Density, by material and method

Pb2(CO3)Cl2 (P4/mbm): calculated: r²SCAN+rVV10 6.23 g/cm³; r2SCAN meta-GGA 6.09 g/cm³ | measured: 6.133 g/cm³ (phosgenite, measured specific gravity); 6.1 g/cm³ (phosgenite, printed as specific gravity)
andrémeyerite (BaFe2Si2O7): calculated: r²SCAN+U 4.28 g/cm³ | measured: 4.15 g/cm³ (andremeyerite, single crystal, natural crystal, minor Mn and Mg)
Er4Si2O7S3 (I41/amd): calculated: r2SCAN meta-GGA 6.88 g/cm³ | measured: 6.813 g/cm³ (tetragonal, from X-ray lattice parameters)
chalcocyanite (CuSO4): calculated: r2SCAN meta-GGA 3.89 g/cm³; r²SCAN+U+rVV10 3.98 g/cm³; DFT (PBEsol) 3.925 g/cm³ | measured: 3.89 g/cm³ (chalcocyanite, calculated from the cell, X-ray cell); 3.902 g/cm³ (chalcocyanite, synthetic, from X-ray cell)
Cs2ThMo3O12 (Pnnm): calculated: r2SCAN meta-GGA 4.65 g/cm³ | measured: 4.727 g/cm³ (single crystal, X-ray density, X-ray structure determination)
albite (NaAlSi3O8): calculated: HSE06 hybrid DFT 2.58 g/cm³; r2SCAN meta-GGA 2.63 g/cm³ | measured: 2.62 g/cm³ (high-temperature albite); 2630 kg/m³, or 2.63 g/cm³ (albite, 298 K)
Fe2B (I4/mcm): calculated: DFT-LDA 8.235 g/cm³; DFT (PBEsol) 7.869 g/cm³ | measured: 7.3 g/cm³ (tetragonal); 7.43 g/cm³; 7.38 g/cm³ (tetragonal)
NaTl2RhF6 (Fm-3m): calculated: DFT (PBEsol) 7.113 g/cm³; r2SCAN meta-GGA 7.06 g/cm³; DFT (PBE) 6.61 g/cm³ | measured: 7 g/cm³ (elpasolite, powder)
GdNi5 (P6/mmm): calculated: DFT (PBEsol) 9.517 g/cm³; r2SCAN meta-GGA 9.35 g/cm³ | measured: 9.07 g/cm³ (CaCu5 type, X-ray density from lattice constants)
ZnMoTeO6 (P21212): calculated: r²SCAN+rVV10 5.52 g/cm³; DFT (PBE) 4.97 g/cm³; HSE06 hybrid DFT 5.19 g/cm³ | measured: 5.3 g/cm³ (orthorhombic, directly measured, not from cell)
Y2SiO4Se (Pbcm): calculated: r2SCAN meta-GGA 5.14 g/cm³; HSE06 hybrid DFT 5.16 g/cm³ | measured: 5.187 g/cm³ (orthorhombic, calculated from X-ray cell)
CaCd2As2 (P-3m1): calculated: DFT (PBEsol) 5.857 g/cm³; DFT (PBE) 5.552 g/cm³; r²SCAN+rVV10 5.78 g/cm³ | measured: 5.74 g/cm³ (CaAl2Si2 type, X-ray density, X-ray diffraction)
Gd3Cu4Ge4 (Immm): calculated: r2SCAN meta-GGA 8.6 g/cm³ | measured: 8.2 g/cm³ (Gd6Cu8Ge8 type)
Mo3Se4 (R-3): calculated: DFT (PBEsol) 6.93 g/cm³; r2SCAN meta-GGA 6.46 g/cm³; r²SCAN+rVV10 6.7 g/cm³ | measured: 6.81 g/cm³ (rhombohedral Chevrel phase); 6.8 g/cm³ (X-ray density from lattice parameters)
Ce3Si2 (P4/mbm): calculated: r2SCAN meta-GGA 6.14 g/cm³ | measured: 5.979 g/cm³ (X-ray)
brunogeierite (Fe2GeO4): calculated: HSE06 hybrid DFT 5.52 g/cm³; DFT (PBE) 5.461 g/cm³; DFT-LDA 5.854 g/cm³ | measured: 5.51 g/cm³ (brunogeierite, calculated from X-ray cell); 5.55 g/cm³ (spinel)